Simulation summary

Q: What does HSE give for Hg on Ga's site in wurtzite GaN (space group P63mc) (charge 0, spin 1/2, about Cs symmetry, nucleus: Ga with 4 N at 1.92 to 1.95 Å, 4.79 Å from the atom with the most spin, mean of 2 alike) (remark: the isotropic part lacks core polarization)?
A: The smallest-magnitude principal value of the ⁶⁹Ga hyperfine tensor is -8.35 MHz, the gallium-69 hyperfine parameter along the principal axis of second-strongest coupling is -10.3 MHz and the ⁶⁹Ga principal hyperfine coupling constant (largest in magnitude) is -10.9 MHz.

Q: What does HSE give for a Fe–Li defect pair (FeGa–LiGa) in monoclinic Ga2O3 (charge 0, spin 5/2, on the Ga site with 4 O at a mean 1.84 Å and the Ga site with 6 O at a mean 2.00 Å, about C1 symmetry, nucleus: Ga with 6 O at 1.93 to 2.07 Å, 4.68 Å from the atom with the most spin) (remark: the isotropic part lacks core polarization)?
A: The smallest-magnitude principal value of the ⁶⁹Ga hyperfine tensor is -12.9 MHz, the gallium-69 hyperfine parameter along the principal axis of second-strongest coupling is -13.2 MHz and the ⁶⁹Ga principal hyperfine coupling constant (largest in magnitude) is -13.7 MHz.